Calculated properties

crystal & system & functional & remark & result \\
\hline
the reaction Ir(CH2CHCH2)* + H* → Ir* + CH3CHCH2* on Ir(111) & - & harmonic transition-state theory on rev-vdW-DF2 & this method missed its lab check on barriers; the saddle is only one stage's, and another may be higher; DFT didn't follow the whole path & common logarithm of the rate constant of the forward reaction in s⁻¹ per site, at 200 °C and unit coverages -5.5; common logarithm of the rate constant of the forward reaction in s⁻¹ per site, at 300 °C and unit coverages -2.5; common logarithm of the rate constant of the forward reaction in s⁻¹ per site, at 400 °C and unit coverages -0.4; log10 of the reverse rate constant in s⁻¹ at 300 °C, per site at unit coverages 7.1 \\
conversion of adsorbed CH3C(O)CHCHC(CC)CC and adsorbed oxygen into adsorbed CH2C(O)CHCHC(CC)CC and adsorbed OH on Ru(10-11) & - & harmonic transition-state theory on rev-vdW-DF2 & this method missed its lab check on barriers; the barrier may be too low, as DFT didn't follow the whole path; the barrier may be far too high, as the path may not begin at the reactant's lowest pose & common logarithm of the rate constant of the forward reaction in s⁻¹ per site, at 200 °C and unit coverages -0.3; common logarithm of the rate constant of the forward reaction in s⁻¹ per site, at 300 °C and unit coverages 1.9; common logarithm of the rate constant of the forward reaction in s⁻¹ per site, at 400 °C and unit coverages 3.5; log10 of the reverse rate constant in s⁻¹ at 300 °C, per site at unit coverages 3.1 \\
the reaction CH2C(O)CHCCH* → CH2C(O)CHC* + CH* on Mo(110) & - & harmonic transition-state theory on optB88-vdW//rev-vdW-DF2 & the same calculation in rev-vdW-DF2 missed its lab check on barriers & log10 k_fwd (s⁻¹) at 200 °C 4.0; log10 k_fwd (s⁻¹) at 300 °C 5.7; log10 k_fwd (s⁻¹) at 400 °C 6.9; log10 of the reverse rate constant in s⁻¹ at 300 °C, per site at unit coverages 2.4 \\
surface reaction RhCl(PF3)2_ads → Rh(PF3)2_ads + Cl_ads on single-crystal Rh(211) & - & harmonic transition-state theory on r2SCAN+rVV10//rev-vdW-DF2 & the same calculation in rev-vdW-DF2 missed its lab check on barriers; a bond is so stretched that an adsorbate may be little more than its pieces; it probably has a faster way to split; the slab's lower magnetic state isn't used & log10 k_fwd (s⁻¹) at 200 °C 11.5; log10 k_fwd (s⁻¹) at 300 °C 11.7; log10 k_fwd (s⁻¹) at 400 °C 11.8 \\
the reaction AlH(Cp)* → AlH* + (Cp)* on Al-terminated γ-TiAl(110) & - & harmonic transition-state theory on r2SCAN+rVV10//rev-vdW-DF2 & the same calculation in rev-vdW-DF2 missed its lab check on barriers; the slab's lower magnetic state isn't used & log10 k_fwd (s⁻¹) at 200 °C 6.6; log10 k_fwd (s⁻¹) at 300 °C 7.6; log10 k_fwd (s⁻¹) at 400 °C 8.4; log10 of the reverse rate constant in s⁻¹ at 300 °C, per site at unit coverages 9.6 \\
Me-amd loss from adsorbed Al(Me-amd)I2, giving AlI2* + Me-amd*, on Al/Sc-terminated Al3Sc(111) & Me-amd: N,N'-dimethylacetamidinate & harmonic transition-state theory on optB88-vdW//rev-vdW-DF2 & the same calculation in rev-vdW-DF2 missed its lab check on barriers; an adsorbate has partly split; DFT didn't follow the whole path & log10 k_fwd (s⁻¹) at 200 °C 2.0; log10 k_fwd (s⁻¹) at 300 °C 3.6; log10 k_fwd (s⁻¹) at 400 °C 4.8 \\
H atom transfer from adsorbed MoO(OH) to the Si-terminated (112) surface of tetragonal MoSi2, leaving MoO2* & - & harmonic transition-state theory on rev-vdW-DF2 & this method missed its lab check on barriers & log10 k_fwd (s⁻¹) at 200 °C 4.3; log10 k_fwd (s⁻¹) at 300 °C 5.7; log10 k_fwd (s⁻¹) at 400 °C 6.7; log10 of the reverse rate constant in s⁻¹ at 300 °C, per site at unit coverages 0.0 \\
(CH3)3CNH2(ads) → (CH3)3CNH(ads) + H(ads) on Si-terminated TaSi2(10-12) & - & harmonic transition-state theory on rev-vdW-DF2 & this method missed its lab check on barriers & log10 k_fwd (s⁻¹) at 200 °C 4.9; log10 k_fwd (s⁻¹) at 300 °C 6.3; log10 k_fwd (s⁻¹) at 400 °C 7.3; log10 of the reverse rate constant in s⁻¹ at 300 °C, per site at unit coverages -0.3; log10 of the reactive uptake coefficient per gas-surface collision at T = 300 °C -1.5 \\
reaction Ta(N(CH3)2)3N* → Ta(N(CH3)2)3* + N* on N-terminated ε-TaN(10-11) & - & harmonic transition-state theory on RPBE//rev-vdW-DF2 & a lower path, on which other bonds change too, may exist & log10 k_fwd (s⁻¹) at 200 °C -8.7; log10 k_fwd (s⁻¹) at 300 °C -5.0; log10 k_fwd (s⁻¹) at 400 °C -2.4; log10 of the reverse rate constant in s⁻¹ at 300 °C, per site at unit coverages 3.0 \\
CH3C(CH2)NCH(ads) → CH2C(CH2)NCH(ads) + H(ads) on Si-terminated CoSi2(111) & - & harmonic transition-state theory on RPBE//rev-vdW-DF2 & - & log10 k_fwd (s⁻¹) at 200 °C -0.5; log10 k_fwd (s⁻¹) at 300 °C 1.6; log10 k_fwd (s⁻¹) at 400 °C 3.2; log10 of the reverse rate constant in s⁻¹ at 300 °C, per site at unit coverages 5.8 \\
reaction Al(CH3CH(CH2)CH3)2(iPr-amd)* → Al(CH3CH(CH2)CH3)2* + iPr-amd* on Al-terminated θ-CuAl2(001) & iPr-amd: N,N'-diisopropylacetamidinate & harmonic transition-state theory on r2SCAN+rVV10//rev-vdW-DF2 & the same calculation in rev-vdW-DF2 missed its lab check on barriers & log10 k_fwd (s⁻¹) at 200 °C 5.6; log10 k_fwd (s⁻¹) at 300 °C 6.5; log10 k_fwd (s⁻¹) at 400 °C 7.1; log10 of the reverse rate constant in s⁻¹ at 300 °C, per site at unit coverages 4.3; log10 of the reactive uptake coefficient per gas-surface collision at T = 300 °C -3.2 \\
the reaction SiCl2OC(CH3)(CHC(CH3)(O))* → acac* + SiCl2* on Ni/Si-terminated NiSi(111) & acac: acetylacetonate & harmonic transition-state theory on rev-vdW-DF2 & this method missed its lab check on barriers; the surface itself rearranges & log10 k_fwd (s⁻¹) at 200 °C 2.7; log10 k_fwd (s⁻¹) at 300 °C 4.7; log10 k_fwd (s⁻¹) at 400 °C 6.1 \\
surface reaction CpAl(CH3CH(CH2)CH3)2(ads) → Al(CH3CH(CH2)CH3)2(ads) + Cp(ads) on Al/Ir-terminated IrAl(110) & - & harmonic transition-state theory on r2SCAN+rVV10//rev-vdW-DF2 & the same calculation in rev-vdW-DF2 missed its lab check on barriers & log10 k_fwd (s⁻¹) at 200 °C 8.6; log10 k_fwd (s⁻¹) at 300 °C 9.5; log10 k_fwd (s⁻¹) at 400 °C 10.1; log10 of the reverse rate constant in s⁻¹ at 300 °C, per site at unit coverages 9.1; log10 of the reactive uptake coefficient per gas-surface collision at T = 300 °C 0.0 \\
reaction Ti(CH3NCH2)* → Ti* + CH3NCH2* on Si-terminated C49-TiSi2(021) (axes a < c < b) & - & harmonic transition-state theory on r2SCAN+rVV10//rev-vdW-DF2 & the same calculation in rev-vdW-DF2 missed its lab check on barriers; the surface itself rearranges & log10 k_fwd (s⁻¹) at 200 °C -1.2; log10 k_fwd (s⁻¹) at 300 °C 1.1; log10 k_fwd (s⁻¹) at 400 °C 2.7; log10 of the reverse rate constant in s⁻¹ at 300 °C, per site at unit coverages 5.4 \\
bond-breaking step that turns adsorbed Al(CH3)Cl2 into adsorbed Al(CH3)Cl plus chlorine adatom on Al/Ni-terminated NiAl(110) & - & harmonic transition-state theory on optB88-vdW//rev-vdW-DF2 & the same calculation in rev-vdW-DF2 missed its lab check on barriers & log10 k_fwd (s⁻¹) at 200 °C 8.2; log10 k_fwd (s⁻¹) at 300 °C 9.0; log10 k_fwd (s⁻¹) at 400 °C 9.6; log10 of the reverse rate constant in s⁻¹ at 300 °C, per site at unit coverages 11.6; log10 of the reactive uptake coefficient per gas-surface collision at T = 300 °C 0.0 \\
splitting of Ni(CH2CHCH2)(CH2CHCH)* into co-products Ni(CH2CHCH2)* and CH2CHCH* on the (111) face of nickel & - & harmonic transition-state theory on optB88-vdW//rev-vdW-DF2 & the same calculation in rev-vdW-DF2 missed its lab check on barriers; the saddle has no imaginary mode on a rigid slab & log10 k_fwd (s⁻¹) at 200 °C 7.1; log10 k_fwd (s⁻¹) at 300 °C 7.9; log10 k_fwd (s⁻¹) at 400 °C 8.6; log10 of the reverse rate constant in s⁻¹ at 300 °C, per site at unit coverages 10.0 \\
the reaction SiCl2CH2CHCH2* → SiClCH2CHCH2* + Cl* on Si-terminated MnP-type RhSi(011) (axes b < a < c) & - & harmonic transition-state theory on r2SCAN+rVV10//rev-vdW-DF2 & the same calculation in rev-vdW-DF2 missed its lab check on barriers; no saddle, as the path falls straight to the products & log10 k_fwd (s⁻¹) at 200 °C 12.3; log10 k_fwd (s⁻¹) at 300 °C 12.4; log10 k_fwd (s⁻¹) at 400 °C 12.5; log10 of the reverse rate constant in s⁻¹ at 300 °C, per site at unit coverages 8.2 \\
*Al(C2H5)I2 → *AlI2 + *C2H5 on the Al-terminated (110) facet of Al3Ta & - & harmonic transition-state theory on RPBE//rev-vdW-DF2 & - & log10 k_fwd (s⁻¹) at 200 °C 5.1; log10 k_fwd (s⁻¹) at 300 °C 6.4; log10 k_fwd (s⁻¹) at 400 °C 7.4; log10 of the reverse rate constant in s⁻¹ at 300 °C, per site at unit coverages 8.0; log10 of the reactive uptake coefficient per gas-surface collision at T = 300 °C -2.6 \\
elementary step SiH3OCH(CH2N(CH3)2)(CH3)* → SiH3* + dmap* over Ni-terminated δ-Ni2Si(100) in the b < a < c setting & dmap: 1-dimethylamino-2-propoxide & harmonic transition-state theory on RPBE//rev-vdW-DF2 & it probably has a faster way to split & log10 k_fwd (s⁻¹) at 200 °C -5.9; log10 k_fwd (s⁻¹) at 300 °C -2.7; log10 k_fwd (s⁻¹) at 400 °C -0.4; log10 of the reverse rate constant in s⁻¹ at 300 °C, per site at unit coverages -1.0; log10 of the reactive uptake coefficient per gas-surface collision at T = 300 °C -9.5 \\
Cu(111) surface step *Cu(acac)2 + *H → *Cu(acac) + *Hacac & Hacac: acetylacetone (enol), acac: acetylacetonate & harmonic transition-state theory on RPBE//rev-vdW-DF2 & the saddle is only one stage's, and another may be higher; DFT didn't follow the whole path & common logarithm of the rate constant of the forward reaction in s⁻¹ per site, at 200 °C and unit coverages 5.1; common logarithm of the rate constant of the forward reaction in s⁻¹ per site, at 300 °C and unit coverages 6.4; common logarithm of the rate constant of the forward reaction in s⁻¹ per site, at 400 °C and unit coverages 7.4; log10 of the reverse rate constant in s⁻¹ at 300 °C, per site at unit coverages -2.0 \\
reaction CNH* → NH* + C* on Si-terminated ZrSi2(021) (axes c < a < b) & - & harmonic transition-state theory on rev-vdW-DF2 & this method missed its lab check on barriers & log10 k_fwd (s⁻¹) at 200 °C 4.5; log10 k_fwd (s⁻¹) at 300 °C 6.1; log10 k_fwd (s⁻¹) at 400 °C 7.1; log10 of the reverse rate constant in s⁻¹ at 300 °C, per site at unit coverages -7.0 \\